DFT results

Calculations on NaNb3O8 [C2/c] with HISS yield a conduction-band effective mass of 1.36 mₑ.